{"compound": "zinc-blende GaP", "space_group": "F-43m", "system": "(110) surface, 9.7 Å film", "method": "HSE06@PBE", "calculated direct gap Eg,dir [eV]": 2.410, "experiment": "bulk GaP (zincblende, F-43m): smallest direct gap = 2.78 eV (300 K, at zone centre)"}